gas-phase dissociative electron attachment e⁻ + Sn(OtBu) → Sn⁻ + OtBu by ωB97M-V//ωB97X-D3(BJ) (remark: not checked against measurements) → reaction threshold energy from thermochemistry at 0 K 2.10 eV
InH⁻ + H2O⁺ ion-pair channel of gas-phase InH(OH2) under electron impact by PBE0-D3(BJ)//ωB97X-D3(BJ) (remark: not checked against measurements) → reaction threshold energy from thermochemistry at 0 K 12.31 eV
gas-phase dissociative electron attachment e⁻ + SnMe2(OMe) → SnMe(OMe) + CH3⁻ by r2SCAN-D4//ωB97X-D3(BJ) (remark: not checked against measurements) → reaction threshold energy from thermochemistry at 0 K 1.32 eV
gas-phase dissociative ionization e⁻ + P(iPr)Cl2 → P(iPr)Cl + Cl⁺ + 2 e⁻ by ωB97M-V//ωB97X-D3(BJ) (remark: not checked against measurements) → reaction threshold energy from thermochemistry at 0 K 16.53 eV
free-electron attachment to gas-phase Se(CF3) producing the atomic selenium anion and neutral CF3 by CCSD(T)//ωB97X-D3(BJ) (remark: not checked against measurements) → reaction threshold energy from thermochemistry at 0 K 0.62 eV
the gas-phase ion-pair formation e⁻ + Si2HCl5 → Si(SiCl3)Cl2⁺ + H⁻ + e⁻, parent molecule: pentachlorodisilane by B2GP-PLYP-D3(BJ)//ωB97X-D3(BJ) (remark: not checked against measurements) → reaction threshold energy from thermochemistry at 0 K 10.65 eV
dissociative electron ionisation of an isolated Ru(CO)3(PH3) molecule into Ru(CO)2(PH3)⁺, neutral CO and 2 outgoing electrons by B2GP-PLYP-D3(BJ)//ωB97X-D3(BJ) (remark: not checked against measurements) → reaction threshold energy from thermochemistry at 0 K 9.08 eV
gas-phase ion-pair formation e⁻ + PGMEA → CH3CHOC(O)CH3⁺ + CH2OMe⁻ (rearranged) + e⁻, parent molecule: 1-methoxy-2-propyl acetate by r2SCAN-D4//ωB97X-D3(BJ) (remark: not checked against measurements) → reaction threshold energy from thermochemistry at 0 K 8.21 eV
the gas-phase dissociative ionization e⁻ + Mn(MeCp) → Mn + MeCp⁺ + 2 e⁻ by ωB97M-V//ωB97X-D3(BJ) (remark: not checked against measurements; unsure, as CCSD(T) disagrees; a ground state's spin is unsure) → reaction threshold energy from thermochemistry at 0 K 10.07 eV
gas-phase EI fragmentation AsF3 + e⁻ → [AsF2]⁺ + F + 2e⁻ by B2GP-PLYP-D3(BJ)//ωB97X-D3(BJ) (remark: not checked against measurements) → reaction threshold energy from thermochemistry at 0 K 13.98 eV
Cl⁺ fragment ion production via e⁻ + TaCl2(NH2) → TaCl(NH2) + Cl⁺ + 2e⁻ in the gas phase by r2SCAN-D4//ωB97X-D3(BJ) (remark: not checked against measurements; a ground state's spin is unsure) → reaction threshold energy from thermochemistry at 0 K 18.07 eV
F⁺ fragment ion production via e⁻ + PtF4 → PtF3 + F⁺ + 2e⁻ in the gas phase by B2GP-PLYP-D3(BJ)//ωB97X-D3(BJ) (remark: not checked against measurements) → reaction threshold energy from thermochemistry at 0 K 20.35 eV
dissociative electron attachment to gas-phase SiHF2Br yielding SiF2Br⁻ + H by ωB97M-V//ωB97X-D3(BJ) (remark: not checked against measurements) → reaction threshold energy from thermochemistry at 0 K 1.20 eV
gas-phase ion-pair formation e⁻ + HfBr(NMe2)3 → Hf(NMe2)3⁺ + Br⁻ + e⁻ by B2GP-PLYP-D3(BJ)//ωB97X-D3(BJ) (remark: not checked against measurements) → reaction threshold energy from thermochemistry at 0 K 7.06 eV
the gas-phase dissociative ionization e⁻ + RuCp(SiH3)(CO) → RuCp(SiH3)⁺ (rearranged) + CO + 2 e⁻ by B2GP-PLYP-D3(BJ)//ωB97X-D3(BJ) (remark: not checked against measurements) → reaction threshold energy from thermochemistry at 0 K 9.58 eV
GaO(g) + e⁻ → Ga(g) + O⁻(g) by B2GP-PLYP-D3(BJ)//ωB97X-D3(BJ) (remark: not checked against measurements) → reaction threshold energy from thermochemistry at 0 K 2.62 eV